First-principles data

r2SCAN shifted to the HSE06 gap+SOC gives rhombohedral RbAuCl₂ (R3̄m, no. 166) an energy at which direct absorption first reaches 1 per micrometre of 5.42 eV, a computed offset of the absorption onset above the band gap of 0.72 eV, an energy at which direct absorption first reaches 10 per micrometre of 5.83 eV, a direct-transition absorption coefficient α(589 nm) of 0.00 per μm and an ideal solar cell efficiency for a 0.5 μm thick absorber with direct absorption only of 0.0 %. r2SCAN shifted to the HSE06 gap predicts that tetragonal CaCuSF (P4/nmm, no. 129) has an energy at which direct absorption first reaches 1 per micrometre of 2.95 eV, a computed offset of the absorption onset above the band gap of 0.05 eV, an energy at which direct absorption first reaches 10 per micrometre of 3.81 eV, a direct-transition absorption coefficient α(589 nm) of 0.00 per μm and an ideal solar cell efficiency for a 0.5 μm thick absorber with direct absorption only of 4.9 %. r2SCAN+rVV10 shifted to the HSE06 gap gives Ca(OH)2 (P-3m1) an energy at which direct absorption first reaches 1 per micrometre of 6.14 eV, a computed offset of the absorption onset above the band gap of 0.01 eV, an energy at which direct absorption first reaches 10 per micrometre of 7.03 eV, a direct-transition absorption coefficient α(589 nm) of 0.00 per μm and an ideal solar cell efficiency for a 0.5 μm thick absorber with direct absorption only of 0.0 %. r2SCAN+rVV10 shifted to the HSE06 gap predicts that monoclinic C₇H₅ClO₂Ru (P2₁/c, no. 14) has an energy at which direct absorption first reaches 1 per micrometre of 4.09 eV, a computed offset of the absorption onset above the band gap of 0.03 eV, an energy at which direct absorption first reaches 10 per micrometre of 4.84 eV, a direct-transition absorption coefficient α(589 nm) of 0.00 per μm and an ideal solar cell efficiency for a 0.5 μm thick absorber with direct absorption only of 0.0 %. r2SCAN shifted to the HSE06 gap gives CsNaNpF6 (P-31c) an energy at which direct absorption first reaches 1 per micrometre of 7.81 eV, a computed offset of the absorption onset above the band gap of 3.58 eV, an energy at which direct absorption first reaches 10 per micrometre of 8.04 eV, a direct-transition absorption coefficient α(589 nm) of 0.00 per μm and an ideal solar cell efficiency for a 0.5 μm thick absorber with direct absorption only of 0.0 %. r2SCAN+U shifted to the HSE06 gap gives RaLa2Cr2O7 (I4/mmm) an energy at which direct absorption first reaches 1 per micrometre of 4.16 eV, a computed offset of the absorption onset above the band gap of 0.28 eV, an energy at which direct absorption first reaches 10 per micrometre of 4.83 eV, a direct-transition absorption coefficient α(589 nm) of 0.00 per μm and an ideal solar cell efficiency for a 0.5 μm thick absorber with direct absorption only of 0.0 %. r2SCAN+rVV10 shifted to the HSE06 gap gives rhombohedral Cs₄CdCl₆ (R3̄c, no. 167) an energy at which direct absorption first reaches 1 per micrometre of 5.61 eV, a computed offset of the absorption onset above the band gap of 0.16 eV, an energy at which direct absorption first reaches 10 per micrometre of 6.17 eV, a direct-transition absorption coefficient α(589 nm) of 0.00 per μm and an ideal solar cell efficiency for a 0.5 μm thick absorber with direct absorption only of 0.0 %. r2SCAN+rVV10 shifted to the HSE06 gap gives triclinic Rb₃Pr₃P₄S₁₆ (P1̄, no. 2) (remark: 4f levels left out) an energy at which direct absorption first reaches 1 per micrometre of 3.47 eV, a computed offset of the absorption onset above the band gap of 0.20 eV, an energy at which direct absorption first reaches 10 per micrometre of 4.23 eV, a direct-transition absorption coefficient α(589 nm) of 0.00 per μm and an ideal solar cell efficiency for a 0.5 μm thick absorber with direct absorption only of 1.5 %. r2SCAN shifted to the HSE06 gap predicts that hexagonal Ba₂La₃Si₃O₁₂F (P6₃/m, no. 176) has an energy at which direct absorption first reaches 1 per micrometre of 6.83 eV, a computed offset of the absorption onset above the band gap of 0.15 eV, an energy at which direct absorption first reaches 10 per micrometre of 6.99 eV, a direct-transition absorption coefficient α(589 nm) of 0.00 per μm and an ideal solar cell efficiency for a 0.5 μm thick absorber with direct absorption only of 0.0 %. r2SCAN+rVV10 shifted to the HSE06 gap predicts that RbIn2NpCl6 (R3) has an energy at which direct absorption first reaches 1 per micrometre of 4.32 eV, a computed offset of the absorption onset above the band gap of 0.77 eV, an energy at which direct absorption first reaches 10 per micrometre of 5.02 eV, a direct-transition absorption coefficient α(589 nm) of 0.00 per μm and an ideal solar cell efficiency for a 0.5 μm thick absorber with direct absorption only of 0.2 %. r2SCAN+rVV10 shifted to the HSE06 gap gives monoclinic Tl₂NpCl₆ (P2₁/c, no. 14) an energy at which direct absorption first reaches 1 per micrometre of 3.53 eV, a computed offset of the absorption onset above the band gap of 0.18 eV, an energy at which direct absorption first reaches 10 per micrometre of 4.99 eV, a direct-transition absorption coefficient α(589 nm) of 0.00 per μm and an ideal solar cell efficiency for a 0.5 μm thick absorber with direct absorption only of 0.7 %. r2SCAN+rVV10 shifted to the HSE06 gap gives trigonal TlYSnBr₆ (P3̄1c, no. 163) an energy at which direct absorption first reaches 1 per micrometre of 3.91 eV, a computed offset of the absorption onset above the band gap of 0.08 eV, an energy at which direct absorption first reaches 10 per micrometre of 4.15 eV, a direct-transition absorption coefficient α(589 nm) of 0.00 per μm and an ideal solar cell efficiency for a 0.5 μm thick absorber with direct absorption only of 0.1 %.